{"formula": "LiMgCrO4", "sg": "Cmcm", "xc": "r²SCAN+U", "electron DOS effective mass [m₀]": 9.9, "effective conduction band density of states (300 K) [cm⁻³]": 7.8e+20, "energy difference from the first conduction band to the next with the same spin [eV]": 0.02, "effective hole mass [m₀]": 18, "effective hole mass for density of states calculations [m₀]": 14, "valence-band effective DOS at 300 K [cm⁻³]": 1.3e+21}
{"formula": "BaLaCoTaO6", "sg": "Cm", "xc": "HSE06", "computed smallest direct gap [eV]": 4.19, "computed band gap with SOC [eV]": 4.00}
{"formula": "Ti2IrIn", "sg": "P4/mmm", "xc": "r2SCAN", "mean Bader basin volume V_Bader of Ti [Å3]": 11.1, "mean Bader basin volume V_Bader of Ir [Å3]": 21.9, "mean Bader basin volume V_Bader of In [Å3]": 24.3}
{"formula": "Mg2TiSiN4", "sg": "Pmn2_1", "xc": "r2SCAN", "electron effective mass along a [m₀]": 1.1, "electron m* (∥ c) [m₀]": 1.5, "electron effective mass along b [m₀]": 2.3}
{"formula": "In7S10", "sg": "R32", "xc": "r²SCAN+rVV10", "electron DOS effective mass [m₀]": 0.30, "effective conduction band density of states (300 K) [cm⁻³]": 4.1e+18, "energy difference between the first and second conduction bands [eV]": 0.82, "effective hole mass [m₀]": 6.2, "effective hole mass for density of states calculations [m₀]": 7.4, "valence-band effective DOS at 300 K [cm⁻³]": 5.1e+20}
{"formula": "Y6Se3S2", "sg": "C2/m", "xc": "r2SCAN", "reflectance at 450 nm [%]": 37, "reflectance at 550 nm [%]": 54, "reflectance at 633 nm [%]": 63, "reflectance at 650 nm [%]": 63}
{"formula": "ScVO3", "sg": "R-3", "xc": "r²SCAN+U", "volume per atom [A^3/atom]": 10.9}
{"formula": "Ba4LaTiNb3O15", "sg": "P3m1", "xc": "r2SCAN", "in-plane (ab) hole effective mass [m₀]": 3.6, "hole effective mass along c [m₀]": 8.0}
{"formula": "Cs4CaCd3F12", "sg": "Im-3m", "xc": "r2SCAN", "volume per atom [A^3/atom]": 18.1}
{"formula": "YCo4Si6", "sg": "I-42m", "xc": "r2SCAN", "main component Vzz of the EFG tensor at Y [×10²¹ V/m²]": 11.8, "asymmetry parameter of the electric field gradient at Y": 0.00, "main component Vzz of the EFG tensor at Co [×10²¹ V/m²]": -3.60, "asymmetry parameter of the electric field gradient at Co": 0.07, "magnitude of the Co quadrupole coupling constant [MHz]": 36.5, "highest NQR transition frequency for Co [MHz]": 7.83}
{"formula": "Cu4AuAl", "sg": "C2/m", "xc": "r2SCAN", "main component Vzz of the EFG tensor at Al [×10²¹ V/m²]": 0.74, "asymmetry parameter of the electric field gradient at Al": 0.08, "magnitude of the Al quadrupole coupling constant [MHz]": 2.62, "highest NQR transition frequency for Al [MHz]": 0.784}
{"formula": "Ho6RhBi2", "sg": "P-62m", "xc": "r²SCAN+rVV10", "remark": "metallic, and in good metals electrons carry most of the heat", "B/G": 2.04, "longitudinal wave velocity [km/s]": 3.30, "transverse elastic wave velocity vt [km/s]": 1.80, "Debye velocity [km/s]": 2.00, "ΘD [K]": 199, "lower limit of lattice thermal conductivity [W/mK]": 0.43}
{"formula": "TlGdBeF6", "sg": "P21/m", "xc": "r2SCAN", "enthalpy of formation [eV per atom]": -3.59}
{"formula": "2H-CuFeO2", "xc": "r²SCAN+U", "Weiss temperature [K]": -52}
{"formula": "Nb3InBi5", "sg": "P6/mmm", "xc": "r²SCAN+rVV10", "volume per atom [A^3/atom]": 28.7}
{"formula": "Sr2PdPt3Al4", "sg": "P-4m2", "xc": "r2SCAN", "Pd 4d orbital occupancy per atom": 9.4, "occupied Pd 4d band centre relative to EF [eV]": -3.64, "Pt 5d orbital occupancy per atom": 9.2, "occupied Pt 5d band centre relative to EF [eV]": -3.77, "Al 3p orbital occupancy per atom": 2.2, "occupied Al 3p band centre relative to EF [eV]": -3.22}